Simulation summary

formula & space group & theory & ΔH$_{f}$ [eV per atom] \\
\hline
hexagonal Sc$_{2}$AsS & P6$_{3}$/mmc & DFT (PBEsol) & -1.7 \\
Mg2NiPt9 & P4/mmm & DFT (r2SCAN) & -0.4 \\
orthorhombic BeBaO$_{2}$ & Cmce & DFT (r2SCAN) & -2.9 \\
NaLiLa7Co4Zn4B4 & I4mm & r2SCAN+rVV10 & -0.3 \\
orthorhombic MgTe$_{2}$O$_{5}$ & Pbcn & r2SCAN+rVV10 & -1.7 \\
LuCo2Si2 & I4/mmm & DFT (r2SCAN) & -0.8 \\
gamma-WSr$_{3}$O$_{6}$ & - & DFT (r2SCAN) & -3.0 \\
cubic IrZrSb & F$\bar{4}$3m & hybrid DFT (HSE06) & -1.2 \\